Simulation summary

compound	space group	case	functional	occupied surface-state energy relative to the VBM [eV]	azimuthally averaged tensile surface stress [N/m]
(1 0 -1)-oriented C2H20CuLi2N6O22P6 surface	P-1	O (out of HNO2) termination above O (out of HP2O3), H (out of HO), H, O (out of HO), H, HP2O2 (out of HP2O3), HNO (out of HNO2) and O	r²SCAN+rVV10	0.24	-0.1